DFT results

At the r2SCAN, against HSE06's band edges level, Ni_Pb in Mg1 O5 Pb2 (space group Cmcm) shows a donor energy level below the bottom of the conduction band of 0.52 eV and an ionization energy of the deepest defect level, measured from the nearer band edge of 0.57 eV.